First-principles data

DFT (r2SCAN) gives a neutral vanadium-on-titanium antisite (site 4 of 4) in titanium tantalum vanadium silicide Ti4TaV3Si8 in Pmm2, orthorhombic (32-atom cell, from the pure elements) a formation energy E_f of 0.44 eV.
vdW-DF2 predicts that the Y-Ti-Pt-Al compound Y2TiPt3Al4 in P-4m2, tetragonal has a near-Fermi-level density of states (DOS, window half-width ≈ 0.4 eV) of 0.701 states/eV per atom.
hybrid DFT (HSE06) gives the (110) surface of Rh-Ni-Al compound Rh5NiAl4 in P4/mmm, tetragonal (6.3 Å film) a calculated band gap of 0.00 eV.
hybrid DFT (HSE06) predicts that the Hf-Fe-Al compound HfFe2Al in Immm, orthorhombic (remark: doubtful: the cell isn't fully relaxed) has a near-Fermi-level density of states (DOS, window half-width ≈ 0.4 eV) of 0.192 states/eV per atom, a spin polarization P close to the Fermi level of -65.77 % and a maximum site-projected spin moment of 0.802 Bohr magnetons.